Computed values

crystal	symmetry	system	theory	remark	result
GeBi<sub>3</sub>SbTe<sub>7</sub>	P3m1	Bi<sub>Te</sub> (q = 0) (site 2 of 7), pure-element reservoirs, 36-atom supercell	SevenNet-l3i5 (machine-learned potential)	doubtful: it includes the strain energy of another functional's geometry	defect formation energy 0.89 eV
PdBiSb(001) slab	P-1	film thickness 6.3 Å	WC	-	electronic density of states near the Fermi level (within about 0.2 eV) 0.507 states/eV per atom
PtNiAl<sub>2</sub>	P2<sub>1</sub>	-	MACE-MPA-0 (machine-learned potential)	without LO-TO splitting	maximum zone-center phonon frequency (no LO-TO splitting) 350 cm^-1
ordered BiSbS<sub>0.5</sub>Te<sub>0.5</sub>Se<sub>2</sub>	Pm	-	PBE+D3(BJ)	-	formation energy from the elements -0.32 eV per atom
cubic ZrOS(001) slab	-	film thickness 11.5 Å	HSE06@PBE	-	calculated E<sub>g</sub> 3.24 eV
YScSi<sub>2</sub>O<sub>7</sub>	C2	-	PBE	-	Hill shear modulus 63.57 GPa; Young's modulus E in the Hill approximation 166.2 GPa; enthalpy of mixing ΔH<sub>mix</sub> from the C2/m end members Sc<sub>2</sub>Si<sub>2</sub>O<sub>7</sub> and Y<sub>2</sub>Si<sub>2</sub>O<sub>7</sub> 0.180 meV per atom; Voigt-Reuss-Hill Poisson ratio ν<sub>VRH</sub> 0.307; polycrystalline P-wave velocity 7.895 km s⁻¹; polycrystalline shear wave velocity 4.167 km s⁻¹
ordered Cd<sub>0.5</sub>Zn<sub>0.5</sub>Se<sub>0.5</sub>Te<sub>0.5</sub>	P3m1	-	HSE03	-	calculated E<sub>g</sub> 0.54 eV
ordered In<sub>0.5</sub>Ga<sub>0.5</sub>S<sub>0.25</sub>Se<sub>0.75</sub>	P3m1	As<sub>Se</sub> (site 3 of 3), 8.33% As-doped	PBE+D3(BJ)	doubtful	total spin moment m<sub>s</sub> of the cell 0.222 μ_B; maximum local spin moment 0.042 μ_B